First-principles data

crystal	space group	system	functional	remark	result
Mn8C	Fm-3m	-	PBEsol+SOC	doubtful	net magnetization 0.1 μ_B/atom
bismuth disulfide	C2/m, No. 12	-0.8% strain applied along the [001] axis	r²SCAN+D3(BJ)	-	length of lattice vector a 15.80 Å; cell length b 4.024 Å; lattice constant c 11.32 Å; ρ_calc 6.341 g/cm3; average nearest-neighbor distance 2.432 Å; minimum first-shell coordination distance d_min of Bi 2.619 Å
La4Ge2SSe	Cmmm, No. 65	-	r²SCAN	-	mean density of states in a window of roughly ±0.4 eV centred on EF 0.309 states/eV per atom; configurational energy (P2/m ordering taken as zero) -25.67 meV atom⁻¹
TiMn2S6	C2/m	at 1 GPa	r²SCAN-L	-	net magnetization 0.6 μ_B/atom
FeNiLi2	P4mm, No. 99	-	PBEsol+DMFT	-	largest long-lived d-shell local moment in the paramagnetic state 2.009 Bohr magnetons; largest instantaneous d-shell magnetic moment 2.459 Bohr magnetons
Ba3In2O5Se	P4/mmm, No. 123	-	r²SCAN	-	softest optical mode frequency at q = 0 (negative if unstable) 50.20 cm^-1
La3YAl2O9	P3m1	-	GGA-PBEsol	-	E_form -3.0 eV atom⁻¹
Zr4MoN4	I4/m, No. 87	-	r²SCAN	-	ρ_calc 7.478 g/cm3; average nearest-neighbor distance 2.226 Å; length of lattice vector a 7.072 Å; lattice constant c 4.590 Å; mean distance d_avg of the 4 nearest atoms from the Mo site 2.242 Å
C12H12N2Te2	P-1	-	r²SCAN+D3(BJ)	-	longest C bond length in the first coordination shell 1.492 Å
Ba2LaTaO6	R-3	-	GGA-PBEsol	-	theoretical minimum direct energy gap 3.779 eV
Zr4Ti4CuAg3	Cm, No. 8	(010) biaxial strain, ε = +3%	r²SCAN	-	mean density of states in a window of roughly ±0.4 eV centred on EF 0.813 states/eV per atom; strain energy 14.03 meV atom⁻¹; average of the two in-plane principal stresses (tension taken as positive) 3.838 GPa
PbCd3SeTe3	Pmm2, No. 25	-	PET-OMat-S+D3(BJ) (machine-learned potential)	-	V/N 36 Å³/atom
WSTe	P2/m, No. 10	same cell size and shape as TiSTe	r²SCAN+rVV10	-	B0 29 GPa
YTlSe2	R-3m	-	GGA-PBEsol	-	V/N 28 Å³/atom
BaIn4P2	C2/m, No. 12	-	PET-OMAD-S (machine-learned potential)	without LO-TO splitting	highest Γ-point phonon frequency 254 cm^-1
Fe5PtPdNi	Immm, No. 71	-	GGA-PBEsol	-	mean density of states in a window of roughly ±0.4 eV centred on EF 1.018 states/eV per atom; near-EF spin polarization -35.79 %; largest local spin magnetic moment μ_spin 2.682 Bohr magnetons; configurational energy (Amm2 ordering taken as zero) 0.125 meV atom⁻¹
C4OS5	Pc, No. 7	-	HSE06+D3	-	minimum first-shell coordination distance d_min of C 1.208 Å; longest C bond length in the first coordination shell 1.724 Å
BaV3O8	C2/m, No. 12	under biaxial strain of +2% in the (001) plane, other dimensions fixed	r²SCAN	-	average nearest-neighbor distance 1.815 Å; minimum first-shell coordination distance d_min of V 1.663 Å; longest V bond length in the first coordination shell 1.923 Å
CuScSeTe	R3m	-	WC	-	theoretical minimum direct energy gap 0.989 eV
CaZrTi2O7	C2, No. 5	-	rigid-ion Morse (force field)	doubtful: it relaxed to a cell whose proportions differ from the given one's by over 8%	V/N 14 Å³/atom
TaIrCoZn	F-43m, No. 216	-	GGA-PBEsol	-	theoretical E_gap 0.0 eV
CuRuBr6	C2/m, No. 12	-	DFT-LDA	-	net magnetization 0.1 μ_B/atom
C13H10N4O5	C2, No. 5	under biaxial strain of +3% in the (010) plane, other dimensions fixed	rev-vdW-DF2	-	theoretical E_gap 2.0 eV
RhC6N6H3	P-31m	-1.2% biaxial strain in the (0001) plane	Hartree-Fock	-	theoretical E_gap 15.7 eV
ZrFe2Sb	P6_3/mmc, No. 194	-	r²SCAN+rVV10	not the ground state	E_form -0.2 eV atom⁻¹
ZnGaNO	Pca2_1, No. 29	-	GGA-PBEsol	-	mh* (harmonic average over directions) 0.537 m₀
Ta2ReS4Se2	P3m1, No. 156	-	rVV10	-	E_form -0.8 eV atom⁻¹
Ba3LaTa4Ir4	I4mm, No. 107	-	PET-MAD-S 1.6 (machine-learned potential)	-	elastic modulus C44 18.38 GPa; νH 0.246; polycrystalline longitudinal sound velocity 2.684 km/s; polycrystalline shear wave velocity 1.558 km/s; elastic-constant Debye temperature TD 171.6 K
NbWMo2Rh2	Imm2, No. 44	-	TM	-	mean density of states in a window of roughly ±0.2 eV centred on EF 0.884 states/eV per atom
Ta2WVTe8	P3m1, No. 156	(0001) biaxial strain, ε = +1.6%	GAM	doubtful	net magnetization 0.1 μ_B/atom
Pt5Al6	Immm, No. 71	-	optB88-vdW	-	mean density of states in a window of roughly ±0.4 eV centred on EF 0.310 states/eV per atom
GaSiP	R3m, No. 160	-	HSE	-	V/N 20 Å³/atom